DFT results

formula & case & method & remark & result \\
\hline
freestanding ZrO$_2$ membrane with (010) faces and 6 cation layers, derived from the polar oIII polymorph (Pca2_1) & 27 Å² surface cell with 1 × (3 O removed, 2 N substituted in) on each side, polar along [001] & LDA on r2SCAN+rVV10 geometries & not checked against measurements & surface energy γ (mean of both faces, relative to the crystal and free NH3 and H2O at 0 K) 4.76 J m-2; relative energy (references: monoclinic P21/c bulk, free NH$_3$ and free H$_2$O, 0 K) 1368.1 meV per cation; ΔE$_{bulk}$ of the parent phase relative to the m-phase (P21/c) 40.1 meV per cation; formation energy from the clean slab per 2 N substituted for 3 O (NH$_3$ consumed, H$_2$O released, negative if exothermic) 4.740 eV; magnitude of the vacuum-level offset between the two faces 0.00 eV \\
unsupported ($\bar{1}$01) nanosheet comprising 8 cationic layers of m-HfO$_2$ (P21/c) & after adsorption of 3 NH$_3$ per 35 Å² on each of the two surfaces & LDA on r2SCAN+rVV10 geometries & not checked against measurements & surface energy γ (mean of both faces, relative to the crystal and free NH3 at 0 K) -0.02 J m-2; excess energy over the bulk monoclinic (P21/c) polymorph and free NH$_3$ molecules at 0 K -6.3 meV per cation; integral adsorption energy per NH$_3$, starting from the uncovered film (negative for exothermic uptake) -1.253 eV \\
unsupported (100) nanosheet comprising 6 cationic layers of m-Hf$_{0.5}$Zr$_{0.5}$O$_2$ (P21/c) & alternately stacked Hf and Zr planes, 2 Cl replacing one O at a coverage of 1 substitution(s) per 27 Å² cell on each face & PBEsol on r2SCAN+rVV10 geometries & not checked against measurements & surface energy γ (mean of both faces, relative to the crystal and free HCl and H2O at 0 K) 0.95 J m-2; relative energy (references: monoclinic P21/c bulk, free HCl and free H$_2$O, 0 K) 270.9 meV per cation; substitution energy per O replaced with 2 Cl, relative to the clean slab, with HCl as reactant and H$_2$O as by-product (negative if exothermic) -1.281 eV; magnitude of the vacuum-level offset between the two faces 0.00 eV \\